| crystal | symmetry | case | method | remark | result | observed |
|---|---|---|---|---|---|---|
| monoclinic Rb2LiIrI2Br4 | C2/m | - | DFT (PBEsol) | - | average high-frequency dielectric constant 3.867; zero-frequency electronic refractive index (directional average) 1.967 | - |
| monoclinic CdInGaSe2Te2 | C2 | P = 2 GPa | DFT (PBEsol) | doubtful | average high-frequency dielectric constant 9.545; zero-frequency electronic refractive index (directional average) 3.090 | - |
| orthorhombic Mg2PbGeN4 | Pmn21 | - | DFT (PBEsol) | doubtful | average high-frequency dielectric constant 7.194; zero-frequency electronic refractive index (directional average) 2.682 | - |
| triclinic CaTlSbBr3Cl3 | P1 | - | DFT (PBEsol) | - | average high-frequency dielectric constant 4.002; zero-frequency electronic refractive index (directional average) 2.001 | - |
| tetragonal AgSc2AsSe2 | I-4m2 | - | r2SCAN meta-GGA | - | average high-frequency dielectric constant 6.864; zero-frequency electronic refractive index (directional average) 2.620 | - |
| tetragonal Ca3AsIBr2 | P4/mmm | - | PBEsol+D3(BJ) | - | average high-frequency dielectric constant 5.500; zero-frequency electronic refractive index (directional average) 2.345 | - |
| monoclinic CuAg2C3N3Se3 | Cm | - | DFT (PBEsol) | - | average high-frequency dielectric constant 4.299; zero-frequency electronic refractive index (directional average) 2.073 | - |
| rhombohedral K3SbTe3 | R3m | - | DFT (PBEsol) | doubtful | average high-frequency dielectric constant 6.208; zero-frequency electronic refractive index (directional average) 2.492 | - |
| spinel zinc indate | - | - | DFT (PBEsol) | doubtful | average high-frequency dielectric constant 4.806; zero-frequency electronic refractive index (directional average) 2.192 | - |
| cubic magnesium polonide (MgPo) | F-43m | - | r2SCAN meta-GGA | - | average high-frequency dielectric constant 6.065; zero-frequency electronic refractive index (directional average) 2.463; birefringence Δn (ne − no) 0.000 | - |
| orthorhombic K3AlP2 (potassium aluminum phosphide) | Ibam | +2.4% (001) biaxial strain | r2SCAN meta-GGA | doubtful | average high-frequency dielectric constant 5.295; zero-frequency electronic refractive index (directional average) 2.301 | - |
| CdSbS2Br | C2/m | - | EV93 | - | average high-frequency dielectric constant 7.064; zero-frequency electronic refractive index (directional average) 2.658 | - |
| Fr2RbK3H6 | Cm | - | r2SCAN meta-GGA | - | average high-frequency dielectric constant 2.859; zero-frequency electronic refractive index (directional average) 1.691 | - |
| Ba3SrO4 | Pm-3m | - | r2SCAN meta-GGA | - | average high-frequency dielectric constant 3.800; zero-frequency electronic refractive index (directional average) 1.949; birefringence Δn (ne − no) 0.000 | - |
| Al3GaTe6 | P1 | - | DFT (PBEsol) | doubtful | average high-frequency dielectric constant 9.418; zero-frequency electronic refractive index (directional average) 3.069 | - |
| orthorhombic aluminum niobate (AlNbO4) | Cmmm | - | r2SCAN+D3(BJ)-ATM | - | average high-frequency dielectric constant 4.727; zero-frequency electronic refractive index (directional average) 2.174 | - |
| rhombohedral gallium nitride (GaN) | R3m | P = 7.5 GPa | N12 | - | average high-frequency dielectric constant 5.449; zero-frequency electronic refractive index (directional average) 2.334; birefringence Δn (ne − no) 0.015 | GaN (P63mc) at ambient pressure: electronic permittivity 5.35, refractive index 2.33 |
| LiBC4As4 | P-43m | - | DFT-LDA | - | average high-frequency dielectric constant 3.436; zero-frequency electronic refractive index (directional average) 1.854; birefringence Δn (ne − no) 0.000 | - |
| K2NiF4-type Ca2SiO4 | I4/mmm | - | PBEsol+D3(BJ) | - | average high-frequency dielectric constant 3.796; zero-frequency electronic refractive index (directional average) 1.948; birefringence Δn (ne − no) 0.006 | Ca2SiO4 (larnite): refractive index 1.715 (at 589 nm, single tabulated value); Ca2SiO4 (β, P21/c): size of the birefringence 0.016 |
| Ba2BeN2 | I4/mmm | - | DFT (PBEsol) | doubtful | average high-frequency dielectric constant 6.721; zero-frequency electronic refractive index (directional average) 2.592 | - |
| K2PtSeS | C2/c | - | EV93 | - | average high-frequency dielectric constant 5.175; zero-frequency electronic refractive index (directional average) 2.275 | - |
| Ga2TaBiO8 | Cmmm | on the lattice of Ga2TaSbO8 | r2SCAN meta-GGA | doubtful | average high-frequency dielectric constant 5.151; zero-frequency electronic refractive index (directional average) 2.270 | - |
| CsRbK2Au2Sb2 | Pm | -0.5% biaxial strain in the (001) plane | DFT (PBEsol) | doubtful | average high-frequency dielectric constant 7.710; zero-frequency electronic refractive index (directional average) 2.777 | - |
| triclinic Zn4CdS3Te2 | P1 | - | DFT (PBEsol) | doubtful | average high-frequency dielectric constant 7.548; zero-frequency electronic refractive index (directional average) 2.747 | - |
| tetragonal Rb2ZnSnTe4 (rubidium zinc tin telluride) | I-42m | - | DFT (PBEsol) | doubtful | average high-frequency dielectric constant 8.126; zero-frequency electronic refractive index (directional average) 2.851 | - |
| monoclinic Ba2CuAgO3 (barium copper silver oxide) | Cm | - | r2SCAN+D4 | - | average high-frequency dielectric constant 4.242; zero-frequency electronic refractive index (directional average) 2.060 | - |
| tetragonal Rb2PdH2 (rubidium palladium hydride) | I4/mmm | - | DFT (PBEsol) | doubtful | average high-frequency dielectric constant 5.468; zero-frequency electronic refractive index (directional average) 2.338 | - |
| monoclinic Zn2TeSe | Cm | - | DFT (PBEsol) | doubtful | average high-frequency dielectric constant 6.935; zero-frequency electronic refractive index (directional average) 2.634 | - |
| cesium silver indium chloride double perovskite | Fm-3m | - | r2SCAN+D3(BJ) | - | average high-frequency dielectric constant 3.419; zero-frequency electronic refractive index (directional average) 1.849; birefringence Δn (ne − no) 0.000 | - |
| hexagonal BaPdO3 (barium palladium oxide) | P63mc | - | r2SCAN meta-GGA | - | average high-frequency dielectric constant 5.291; zero-frequency electronic refractive index (directional average) 2.300 | - |
| orthorhombic Rb2SnBrI3 | Immm | - | r2SCAN+D3(BJ)-ATM | doubtful | average high-frequency dielectric constant 5.185; zero-frequency electronic refractive index (directional average) 2.277 | - |
| orthorhombic Sr2OI2 | Ibam | - | r2SCAN+D3(BJ) | - | average high-frequency dielectric constant 3.652; zero-frequency electronic refractive index (directional average) 1.911 | - |